1. antimony-doped diamond (Fd-3m, 3.12% of C sites substituted, 5.5×10²¹ cm⁻³), without spin-orbit coupling, periodic arrangement of neutral dopant atoms, undoped bulk r2SCAN cell dimensions: LAK on r2SCAN geometries (remark: not checked against measurements; the Fermi level is uncertain) Fermi level position with respect to the conduction band edge (EF − Ec) 0.535 eV
2. HfZrO4 (Pc), F on O's site next to N on O's site, polar orthorhombic phase, Hf and Zr in alternate (001) planes, charge +1, spin 1/2, on the O site with 1 Hf and 2 Zr at a mean 2.11 Å and the O site with 2 Hf and 1 Zr at a mean 2.11 Å, about C1 symmetry, nucleus: O with 2 Hf at 2.04 to 2.17 Å and 1 Zr at 2.16 Å, 2.63 Å from the atom with the most spin: r2SCAN on HSE06 geometries (remark: this charge is never the stable one; in a test radical the isotropic part was over 25% off the all-electron value) a_iso(¹⁷O) -19.6 MHz, anisotropic ¹⁷O hyperfine coupling constant b (A∥ = a + 2b) -9.01 MHz
3. AlNi3 (No. 221), L12-ordered, fully relaxed [111] tensile test: RPBE (remark: the same calculation in PBEsol missed its lab check; in PBEsol an instability sets in before the peak) theoretical tensile strength, taken at the first true-stress peak 29.9 GPa
4. Se-for-Si substitution near the SiO2/Si(001) interface, 3.7 Å deep in Si, measured from interface 1: HSE06 (remark: one site in one model; this method missed its lab check) +2/+1 trap level above the silicon valence band edge 0.34 eV, +1/0 trap level above the silicon valence band edge 0.94 eV
5. tetragonal PbTiO3 (P4mm), Bi on Ti's site: DD-RSH-CAM (remark: this method missed its lab check) most positive thermodynamically stable charge state 1 e, lower end of the stable charge-state range -1 e
6. Ru(0001)-(2×2) with 0.25 ML of O in hcp sites, C atom (in a molecule with no bond to the surface; bonded to 3 H and C) of intact adsorbed SiMe3(OEt), surface coverage 0.99 nm⁻²: r2SCAN on r2SCAN+rVV10 geometries Q_Bader of C (ground state) 0.02 e, final-state partial charge on C from Bader analysis, including the charge of the core hole -1.12 e, screening electrons gained by the adsorbate with the core hole (Bader count, which overstates charge transfer) 0.34
7. surface-hydroxylated (0001) α-Al2O3 (areal density of bridging OH = 15.3 nm⁻²), O atom (in C4H10O2Sb; bonded to C and Sb; accepting an H bond from O; one of 2 alike) of the adsorbed product of the step O-H* + Sb(OEt)3 → O-Sb(OEt)2* + EtOH, surface coverage 0.73 nm⁻²: HSE06 ΔSCF on r2SCAN+rVV10 geometries (remark: its lab check passed, but had no case like this; the product may have lower forms; less sure, as electrons probably drifted into a level that the hole pulls down) O 1s core ionization energy (relative to the vacuum level of the surface with no adsorbate, calibrated using one experimental peak) 535.35 eV, O 1s binding energy shift relative to the substrate peak 1.20 eV
8. amorphous Ga-Zn oxide (Ga:Zn = 1:2), O atom (bonded to 1 Ga and 3 Zn; to 1 Ga and 2 Zn without the defect; 3.58 Å from the defect) at an O vacancy holding one H (charge -1; as H on metal; the missing O was bonded to 2 Ga and 1 Zn; nearest metals Zn at 1.8 Å, Ga at 1.9 Å, Ga at 2.1 Å, Zn at 2.7 Å and Ga at 3.4 Å): r2SCAN (remark: not checked against measurements; a learned potential made the glass; metals trap two of the electrons, and in HSE06 such forms are almost never as stable as charge +1; without the cell's charged background, about 0.2 eV higher per unit of positive charge; with the core hole its sign may differ) O 1s binding energy shift in the initial-state approximation, relative to the O mean in the pristine film 0.16 eV, O 1s binding energy shift in the initial-state approximation, relative to the same atom without the defect 0.19 eV
9. Br elimination from adsorbed SiBrCl3 to adsorbed SiCl3 on Si-terminated ZrSi2(021) (lattice axes c < a < b): RPBE//rev-vdW-DF2 (remark: not checked against measurements) ΔE of reaction with adsorbates at infinite separation -1.25 eV
10. ZrN (No. 225), Ru randomly substituted for Zr, concentration 24% on the zirconium sublattice, 12.0 per 100 sites overall: LDA on PBEsol geometries N(EF) 0.27 states/(eV atom)
11. reaction HI* → H* + I* on Ni-terminated δ-Ni2Si(100) (axes b < a < c) precovered with 6.7 I per nm², A = 1.05 nm²: harmonic transition-state theory on RPBE//rev-vdW-DF2 (remark: the barrier may be too high, as the path starts above the reactants' lowest state; the saddle is mainly another motion than the bond's breaking; the reactant is unbound in this method, so this means little) log10(k1/s⁻¹), forward step, T = 200 °C 9.9, log10(k1/s⁻¹), forward step, T = 300 °C 10.4, log10(k1/s⁻¹), forward step, T = 400 °C 10.7
12. bare C54-TiSi2(001), Cl atom (bonded to Si, and to Ti of the surface; one of 2 alike) of intact adsorbed SiCl2, coverage 0.64 per nm²: r2SCAN+rVV10 (remark: the thin slab distorts; the surface is metastable, as it has a lower form; at best metastable, as a reacted form is lower) length of the Cl–Si bond 2.15 angstrom, Cl–Ti bond length to the surface 2.80 angstrom, z − z(top heavy atom of the adsorbate-free surface) 2.7 angstrom
13. SiH3Cl* → SiH3* + Cl*, Ni/Si-terminated NiSi(111), 0.6 iPr-dad nm⁻² precoverage, 1.54 nm² cell, iPr-dad: 1,4-diisopropyl-1,4-diazabutadiene: harmonic transition-state theory on r2SCAN+rVV10//rev-vdW-DF2 (remark: the same calculation in rev-vdW-DF2 missed its lab check on clean surfaces' barriers; an adsorbed state may be short-lived; the saddle is mainly another motion than the bond's breaking; further bonds break past the saddle) log10(k1/s⁻¹), forward step, T = 200 °C 10.4, log10(k1/s⁻¹), forward step, T = 300 °C 10.6, log10(k1/s⁻¹), forward step, T = 400 °C 10.7
14. otherwise clean GaN(10-10) surface, reaction H* + H* → H2(g) (recombinative desorption) at two bonded surface atoms (B-H and N-H), surface supercell of 1.32 nm²: RPBE//r2SCAN+rVV10 (remark: r2SCAN+rVV10 missed its lab check on barriers) activation energy 2.00 eV, reverse barrier height with respect to the products in their adsorbed state 1.48 eV
15. B_Si at the coincidence interface of tetragonal MoSi2(110) with elemental Ti(0001), one impurity atom per 0.71 nm², near-coincidence match of 4:9 surface cells, in-plane rotation 0.1°, misfit accommodated by straining the titanium 2.8% and 2.5%: RPBE (remark: not checked against measurements; an idealized interface, with no sites tried inside the Ti; a lower structure may exist; a lower, rearranged form isn't counted; the solute relaxes over 1 Å off that site) energy change on moving the solute from a substitutional site in bulk MoSi2 to the most stable segregation site -0.95 eV
16. layered hexagonal GaN co-doped with 8.33 cat% Mg and 8.33 cat% Ti, held flat, in-plane lattice fixed to that of wurtzite (0001) at +2% biaxial strain, one Ga40Mg4Ti4N48 special quasirandom structure: r2SCAN+rVV10 ECN of N 3.4, mean N bond length 1.911 angstrom
17. initially bare Au(100), after adsorbing 5.9 I per nm², removal of one surface atom as AuI3(g), 1.34 nm² cell: rev-vdW-DF2//r2SCAN+rVV10 (remark: not checked against measurements; an upper bound) energy cost of removal at the easiest site found, with any ligands abstracted from the surface 3.94 eV
18. CH3 adsorbed on Al-terminated RuAl(100) precovered with 6.5 CH3 per nm², A = 1.07 nm²: rev-vdW-DF2 (remark: the layer rearranges into a higher form than its reference, and a lower one may exist) shortest C-Al distance (adsorbate C, surface Al) 1.99 angstrom, intramolecular C–H bond length of the adsorbed species 1.10 angstrom
19. bare MgO(100), ligand transfer O* + NbCl5 → O-NbCl4* + Cl*, which hands Cl to a top Mg atom (originally bonded to 5 O), 1.41 nm² cell: r2SCAN+rVV10 (remark: the ligand ends on another atom) r(Cl-Mg) in the product, atoms meant to bond 3.90 angstrom, new niobium–oxygen bond length in the product 1.81 angstrom
20. V_O + Cl near the interface of o-Hf0.5Zr0.5O2(100) on amorphous Al2O3, distance from interface 1 into the amorphous Al2O3: 0.0 Å: HSE06 (remark: one site in one model) net magnetic moment (spin only) in charge state +3 0.00 μB, shortest bond length of the Cl atom, to Al, charge state +3 2.276 angstrom, IAO charge of the Cl atom, charge state +3 -0.07 e
21. a bilayer of WSiGeN4 (N-Si-N-W-N-Ge-N from the bottom) in AbBcBbA BcCaCcB stacking, sites lettered from the bottom, anions in capitals: HSE06 on r2SCAN+rVV10 geometries (remark: not checked against measurements) calculated band-gap energy 1.80 eV
22. Mo(110) (clean), band of the up-and-down vibration of H bonded to three Mo (mixed with the in-plane vibration of H bonded to three Mo; one mode per cell) at the reacting site after the step H2O → OH* + H* (H2O dissociates at a bond to H), simulation cell of 1.1 nm²: r2SCAN+rVV10 (remark: the product may have lower forms) fraction of the band's vibrational character from the assigned motion 56 %
23. gas-phase oxidative addition Rh(C2H4)2(acac) + CH3CH2I → Rh(C2H4)2(C2H5)(acac)I, acac: acetylacetonate: transition-state theory with Eckart tunneling on ωB97M-V//ωB97X-D3(BJ) (remark: this method missed its lab check on rates; may be far slower at low pressure; backside and radical paths weren't searched) log10(k∞/k_coll) at 100 °C -26.2, log10(k∞/k_coll) at 200 °C -21.9, log10(k∞/k_coll) at 300 °C -19.1, log10(k∞/k_coll) at 400 °C -17.0
24. a-Si3N4 with F and NH (rearranged) plus 6.9 adsorbed HF per nm², cell area 1.16 nm²: r2SCAN+rVV10 (remark: a rebuilt layer, which a real surface needn't reach; one patch of a glass that a learned potential made) highest occupied energy level in the top half of the slab with respect to vacuum -6.49 eV, LUMO level of the upper half of the slab relative to vacuum -1.53 eV
25. AlRh (No. 221), vacancy-mediated migration of In, substitutional on the Al site, paired with V_Al: r2SCAN QTAIM charge of In in the ground-state configuration 0.66 e, μ(In) in the lowest-energy state 0 μB, defect relaxation volume in the ground state 1.3 Å3, closest In-Rh contact in the lowest-energy structure 2.62 angstrom, closest In-Al contact in the lowest-energy structure 3.00 angstrom
26. WO3 with an amorphous structure, reaction W-O + HCl → W-Cl + H-O of one molecule with one W-O bond, at one 1.7 Å bond picked for a low transition state, with the attacked W bonded to 4 O, and the leaving O to 1 W: r2SCAN+rVV10 (remark: this method missed its lab check on reaction energies; a learned potential made the glass; other bonds change too; its cells are open ones, with large voids; the search is unsure in glasses with a metal; the molecule splits at another bond first; the attacked bond doesn't fully break) Gibbs free energy of reaction at 25 °C with each gas at 1 bar -0.63 eV, Gibbs free energy of reaction at 400 °C with each gas at 1 bar -0.05 eV, Gibbs free energy of reaction at 900 °C with each gas at 1 bar 0.68 eV
27. the reaction SiH4* + F* → SiH3* + HF* on Si-terminated tetragonal MoSi2(112) precovered with 9.7 F per nm², 1.24 nm² cell: RPBE//rev-vdW-DF2 (remark: not checked against measurements; the surface itself rearranges; may include a further rebuilding of the surface) ΔE of reaction with adsorbates at infinite separation 0.69 eV
28. V_Si with 2 H atoms added, near the interface of HfO2 on Si(001), 3.1 Å into the silicon from its upper (001) interface with HfO2 (interface 1): HSE06 (remark: one site in one model; this method missed its lab check) isotropic hyperfine coupling constant A_iso of the 29Si nucleus with the most spin density, charge state +1 -95.1 MHz
29. elementary step AlH(CH3)2Cl* + NiCl* → Al(CH3)2Cl* + NiHCl* on Al-terminated NiAl(100): harmonic transition-state theory on optB88-vdW//rev-vdW-DF2 (remark: the same calculation in rev-vdW-DF2 missed its lab check on barriers; a bond is so stretched that an adsorbate may be little more than its pieces; further bonds break past the saddle) log10 of the forward rate constant in s⁻¹ at 200 °C, per site at unit coverages 6.4, log10 of the forward rate constant in s⁻¹ at 300 °C, per site at unit coverages 7.8, log10 of the forward rate constant in s⁻¹ at 400 °C, per site at unit coverages 8.7
30. bare, unpassivated (-111) surface of the monoclinic polymorph of ZrO2, F atom (bonded to Cl, and to Zr of the surface; one of 2 alike) of intact adsorbed ClF3, surface coverage 0.75 nm⁻²: r2SCAN+rVV10 (remark: at best metastable, as a reacted form is lower) length of the F–Cl bond 1.90 angstrom, F–Zr bond length to the surface 2.25 angstrom, z − z(top heavy atom of the adsorbate-free surface) 1.2 angstrom
31. Ti3SiC2 (No. 194), point defect Rh_Ti, energetically preferred site among the inequivalent ones: optB86b-vdW on r2SCAN geometries (remark: not checked against measurements) Rh impurity formation energy, referenced to bulk Rh and bulk Ti 2.13 eV
32. the aqueous cleavage of the Si-O bond of Si(OH)2F-OH by HF with HCl, 3 further explicit waters, etchant at 1 mol/L, its parts already together, associative path: LC-ωPBE-D3(BJ)/SMD//B3LYP-D4 (remark: this method missed its lab check) maximum Gibbs energy rise from the reactants or any minimum to a later transition state at 25 °C 48.9 kJ/mol, log10 of the per-bond transition state theory rate in s⁻¹ at 25 °C with 1 M preformed etchant complex 4.2